DD-RSH-CAM predicts that Sb on Se's site in alpha-GeSe (Pnma) has a shortest Sb–Ge bond length, q = 0 of 2.70 Å, an off-center distance of the Sb dopant, charge state 0 of 0.14 Å, a shortest Sb–Ge bond length, q = -1 of 2.68 Å and an off-center distance of the Sb dopant, charge state -1 of 0.19 Å.